Computed values

With ωB97M-V//ωB97X-D3(BJ), we obtain for PClBr₂ → PBr₂ + Cl (gas phase) (remark: not checked against measurements) a bond dissociation energy (BDE) at 0 K of 3.26 eV.
With CCSD(T)//ωB97X-D3(BJ), we obtain for the gas-phase dissociation AgCl(NH3) → Ag(NH3) + Cl (remark: not checked against measurements) a bond dissociation energy (BDE) at 0 K of 4.20 eV.
Calculations on the gas-phase dissociation Ru(CO)3(PMe3) → Ru(CO)2(PMe3) + CO with r²SCAN-D4//ωB97X-D3(BJ) (remark: not checked against measurements) yield a bond dissociation energy (BDE) at 0 K of 2.17 eV.
Calculations on the gas-phase dissociation MoCp(allyl)(CO) → MoCp(allyl) + CO with ωB97M-V//ωB97X-D3(BJ) (remark: not checked against measurements; far from the other functionals; a ground state's spin is unsure) yield a bond dissociation energy (BDE) at 0 K of 1.70 eV.
Calculations on the gas-phase dissociation SnMe2(vinyl) → SnMe(vinyl) + CH3 with B2GP-PLYP-D3(BJ)//ωB97X-D3(BJ) (remark: not checked against measurements) yield a bond dissociation energy (BDE) at 0 K of 1.49 eV.
Calculations on the gas-phase dissociation CoF(CO)2 → CoF(CO) + CO with r²SCAN-D4//ωB97X-D3(BJ) (remark: not checked against measurements) yield a bond dissociation energy (BDE) at 0 K of 1.18 eV.
With CCSD(T)//ωB97X-D3(BJ), we obtain for GeFBr₃ → GeBr₃ + F (gas phase) (remark: not checked against measurements) a bond dissociation energy (BDE) at 0 K of 5.05 eV.
With ωB97M-V//ωB97X-D3(BJ), we obtain for the gas-phase dissociation LaCl2(OMe) → LaCl2 + OCH3 (remark: not checked against measurements) a bond dissociation energy (BDE) at 0 K of 5.03 eV.
With B2GP-PLYP-D3(BJ)//ωB97X-D3(BJ), we obtain for CClBr₂ → CClBr + Br (gas phase) (remark: not checked against measurements) a bond dissociation energy (BDE) at 0 K of 2.31 eV.
Calculations on the gas-phase dissociation RuMe(CO) → Ru(CO) + CH3 with PBE0-D3(BJ)//ωB97X-D3(BJ) (remark: not checked against measurements) yield a bond dissociation energy (BDE) at 0 K of 2.28 eV.
With ωB97M-V//ωB97X-D3(BJ), we obtain for the gas-phase dissociation ZrF4(PH3) → ZrF4 + PH3 (remark: not checked against measurements) a bond dissociation energy (BDE) at 0 K of 0.35 eV.
With CCSD(T)//ωB97X-D3(BJ), we obtain for the gas-phase dissociation Al(allyl)2 → Al(allyl) + allyl (remark: not checked against measurements) a bond dissociation energy (BDE) at 0 K of 1.17 eV.